Computed values

DD-RSH-CAM run on stibnite Sb2S3, point defect As(i) (remark: a lower state may be missing; this method missed its lab check) finished: lower end of the stable charge-state range = -3 e
HSE06 hybrid DFT run on Al4Sb3As (P-43m, No. 215), point defect Nb(Al), ordered phase of the alloy (remark: a charge may not be stable) finished: lower end of the stable charge-state range = -1 e
HSE06 hybrid DFT run on monoclinic As2Se3, point defect Ca(As), site 4e (3 × Se, mean bond length 2.42 Å) (remark: not checked against measurements) finished: lower end of the stable charge-state range = -1 e
HSE06 hybrid DFT run on Al8SbAs7 (F-43m, No. 216), point defect H(As), ordered alloy, 24g site, 4 Al neighbours at a mean 2.47 Å (remark: a charge may not be stable) finished: lower end of the stable charge-state range = -2 e
DD-RSH-CAM run on rutile GeO2, point defect Ru(Ge) (remark: a further charge may be stable) finished: lower end of the stable charge-state range = -1 e
r2SCAN with HSE06 band edges run on α-AlF3, point defect Br(F) finished: lower end of the stable charge-state range = 0.00 e
HSE06 hybrid DFT run on PbZrO3 (Pbam, No. 55), point defect Se(O), on the 4f site coordinated by 2 Zr at 2.05 Å on average (remark: a charge may not be stable; a lower state may be missing; a further charge may be stable) finished: lower end of the stable charge-state range = -4 e